When GePb3Sc2 in Pm is calculated with r2SCAN meta-GGA, the compression modulus is 62 GPa.
When Sc5Se4S in Immm is calculated with PET-MAD-S 1.6 (machine-learned potential), the compression modulus is 90 GPa.
When Ti4RhCo in P4/mmm is calculated with DFT (PBEsol), the compression modulus is 168 GPa.
When LaGa2 in P6/mmm is calculated with r2SCAN meta-GGA, the compression modulus is 73 GPa.
We ran DFT (PBEsol) on CaGa2PdSi in C2 and found that its compression modulus is 89 GPa.
We ran PET-MAD-S 1.6 (machine-learned potential) on ordered Sb3Te1.5Se0.5 in Pm and found that its compression modulus is 42 GPa.
When Cs2I6U in Fm-3m is calculated with PET-OMat-S (machine-learned potential), the compression modulus is 7 GPa.
When N2NbOY in Ima2 is calculated with MACE-MPA-0+D3(BJ) (machine-learned potential), the compression modulus is 180 GPa.
When Nb7Ti in I4/mmm is calculated with PET-OMAD-S (machine-learned potential), the compression modulus is 140 GPa.
We ran r2SCAN meta-GGA on Au3TaSe2S2 in Cmm2 and found that its compression modulus is 35 GPa.
We ran DFT (PBEsol) on Au3Ag3Al2 in P-62m and found that its compression modulus is 134 GPa.
We ran MACE-MPA-0 (machine-learned potential) on BaBi2 in I41/amd and found that its compression modulus is 34 GPa.
We ran DFT (PBEsol) on ZrPd2Cu in I4/mmm and found that its compression modulus is 180 GPa.
We ran EAM (force field) on CoCuPt2 in R3m and found that its compression modulus is 193 GPa.
When ordered CsFeI2.5Br0.5 in Cm is calculated with r2SCAN meta-GGA, the compression modulus is 9 GPa.
We ran PET-OMat-S (machine-learned potential) on Ge4PbSi3Sn8 in Pm and found that its compression modulus is 43 GPa.